{"compound": "CsLa2Br4Cl", "space_group": "I4/mcm, #140", "method": "DD-r2SCANH with spin-orbit coupling", "theoretical band gap [eV]": 0.84}
{"compound": "plumboselite (Pb3O2(SeO3))", "space_group": "Cmc21", "method": "DD-RSH-CAM with spin-orbit coupling", "theoretical band gap [eV]": 4.03}
{"compound": "ScMgCo3Ni", "space_group": "R3m, #160", "method": "r²SCAN", "volume [Å³/atom]": 13.4}
{"compound": "Gd3ScS6", "space_group": "Pmn2_1, #31", "method": "GGA-PBE", "E_form [eV/atom]": -2.03}
{"compound": "AlSI", "space_group": "Pca2_1, #29", "method": "HSE06", "theoretical band gap [eV]": 4.04}
{"compound": "Zn4N2IBr", "space_group": "Pmc21", "method": "GGA-PBE", "crystal density [g/cc]": 5.26, "E_coh per atom [eV/atom]": 2.50}
{"compound": "Ba2PCl", "space_group": "R-3m", "method": "DD-RSH-CAM with spin-orbit coupling", "theoretical band gap [eV]": 2.33}
{"compound": "LiBaP", "space_group": "P6_3/mmc, #194", "method": "r2SCAN+rVV10", "E_form [eV/atom]": -1.12}